* CoC4N2H4Cl2, point defect N(C)× in a sheet, 26 atoms per supercell, pure elements as reference: r²SCAN+rVV10 (remark: doubtful: the reference from which the result counts may be unsound) formation enthalpy 0.78 eV